Computed values

Sn3ScLu2O6 [C2/m, monoclinic]
functional: MACE-MPA-0 (machine-learned potential)
frequency of the lowest Γ-point optical mode (negative values denote imaginary frequencies): 28.45 cm^-1

WLuBa2O6 [C2/m, monoclinic]
functional: r²SCAN
remark: without LO-TO splitting
highest optical phonon frequency at Γ: 799 cm^-1

Zn3Cd4S6Se [R3m, rhombohedral], +1% biaxial strain in the (0001) plane
functional: Stillinger-Weber (force field)
frequency of the lowest Γ-point optical mode (negative values denote imaginary frequencies): 35.42 cm^-1

AgMgNaF6 [P312, trigonal]
functional: SevenNet-l3i5 (machine-learned potential)
stiffness matrix element C44: 15.68 GPa
polycrystalline Poisson's ratio ν (Hill average): 0.295
polycrystalline P-wave velocity: 3.957 km s⁻¹
transverse wave speed c_T in a polycrystalline solid: 2.132 km s⁻¹
Debye temperature (elastic): 293.1 K

RhIr5Si4 [C2/m, monoclinic], +3.6% biaxial strain in the (001) plane, other dimensions held
functional: PET-OMat-S (machine-learned potential)
strain-induced change in total energy: 61.44 meV atom⁻¹
⟨σ_∥⟩ (tension positive): 17.35 GPa

NiIr4 [R-3m, rhombohedral], -3% biaxial strain in the (0001) plane
functional: HSE
calculated VBM–CBM gap: 0.00 eV

SnCo2Zr2 [Cmmm, orthorhombic]
functional: GGA-PBEsol
Debye temperature (elastic): 322.2 K

AlZnBO4 [I-4, tetragonal], -0.8% biaxial strain in the (001) plane
functional: r2SCAN+D4
strain-induced change in total energy: 0.789 meV atom⁻¹
⟨σ_∥⟩ (tension positive): -1.571 GPa